H-terminated Si0.5Ge0.5(100)-(2×1) (one H per dimer atom), surface Si atom (bonded to H, Si and Ge, and to C of the adsorbate; level with the adsorbate-free surface's top heavy atom) beside reacted ZnEt2 (split into C2H5Zn (on Ge) and C2H5 (on Si)), adsorbed at a surface density of 0.82 × 10¹⁴ per cm² by HSE06 ΔSCF on r2SCAN+rVV10 geometries (remark: its lab check passed, but had no case like this; one random arrangement of the alloy; other products may be lower) → Si 2p3/2 binding energy (referenced to the vacuum level of the adsorbate-free surface, calibrated to one measured line) 104.34 eV, Si 2p3/2 chemical shift referenced to the substrate's own Si 2p3/2 line 0.34 eV
pair of neutral Be and Te atoms in vacuum, interaction energy as a fraction of the bare internuclear repulsion, lowest state identified by scalar-relativistic r2SCAN (remark: not checked against measurements) → Coulomb screening function at an internuclear distance of 0.9 Å 0.0203, Coulomb screening function at an internuclear distance of 1 Å 0.0149, Coulomb screening function at an internuclear distance of 1.1 Å 0.0110, Coulomb screening function at an internuclear distance of 1.2 Å 0.00793, Coulomb screening function at an internuclear distance of 1.3 Å 0.00545, Coulomb screening function at an internuclear distance of 1.4 Å 0.00344
second transition state of B-O bond rupture in the wet etching of B2O3 by aqueous HF2⁻ (cluster model B(OH)2-OB(OH)2), 3 further explicit waters, etchant at 1 mol/L, associative path; at this point: B-O breaks and H transfer by B3LYP-D4/C-PCM → B-O bond distance (bond to the leaving group) 1.987 Å, imaginary frequency (absolute value) 200 cm^-1
monolayer H-terminated Si(111) (one H per top Si atom) after adsorbing 1.7 HCl molecules per nm², 1.15 nm^2 surface supercell by HSE06//r2SCAN+rVV10 (remark: a rebuilt layer, which a real surface needn't reach; r2SCAN+rVV10 missed its lab check on level shifts) → E_HOMO of the slab (vs. vacuum level) -5.68 eV, vacuum-aligned CBM energy of the slab -3.90 eV